DFT results

clean GaAs(110), strained by −3.0% in its plane, neutral Sb atom on As's site, 1.27 nm² cell by r2SCAN+rVV10 => mean Sb–host bond length with Sb in the top atomic layer 2.60 Å, average bond length between Sb in the second atomic layer and its host neighbors 2.57 Å, avg. Sb-host bond length (Sb in atomic layer 3) 2.57 Å, mean Sb-host bond length, fourth atomic layer 2.54 Å, average Sb–host bond length for Sb in the sixth atomic layer 2.54 Å
otherwise clean Si(111)-2×2 with adatoms, band of the bend of GeH bonded to three Si (mixed with the bend of SiH bonded to four Si; 2 modes per cell) at the reacting site before the step H* + H* → H2(g) (at an adatom and the nearest rest atom (Si-H and Ge-H)), supercell cross-section 1.5 nm² by r2SCAN+rVV10 => harmonic freq. (intensity-weighted avg.) 580 1/cm, harmonic frequency of the deuterated isotopologue (D replacing H) 420 1/cm